{"compound": "[Pb(C2H4NO2)(H2O)3]⁺ in aqueous solution", "system": "roughly square pyramidal, singlet, ligand bound by 1 amine N and 1 carboxyl O; ligand, in any protonation state: glycinate", "method": "B3LYP-D4/C-PCM with no outer waters", "bond length from Pb to the ligand's carboxyl O [Å]": 2.424, "bond length from Pb to the ligand's amine N [Å]": 2.471, "shortest bond length from Pb to water [Å]": 2.632, "longest bond length from Pb to water [Å]": 2.709}